Simulation summary

baddeleyite-type HfO2, W replacing Hf adjacent to an O vacancy defect (WHf–VO), charge -2, spin 1, on the O site with 3 Hf at a mean 2.08 Å, about C1 symmetry, nucleus: Hf with 7 O at 2.05 to 2.26 Å, 3.73 Å from the atom with the most spin / PBEsol on HSE06 geometries (remark: the ground state is unsure) / net spin within the atom's Voronoi cell: 0.013 electrons
4H-SiC [P63mc], Be on C's site, 4H polytype, charge +1, spin 3/2, on the quasi-cubic site of C, about C3v symmetry, nucleus: Si with 4 C at 1.87 to 1.90 Å, 4.76 Å from the atom with the most spin, mean of 3 alike / DD-PBE0 on HSE06 geometries (remark: this charge is never the stable one) / net spin within the atom's Voronoi cell: 0.016 electrons